Computed values

1. SmAgZnP2 (P2/m): DFT-HSE06 formation energy from the elements -0.8 eV per atom
2. triclinic Mo8VCu15O32 (P1, no. 1): DFT-r2SCAN formation energy from the elements -1.4 eV per atom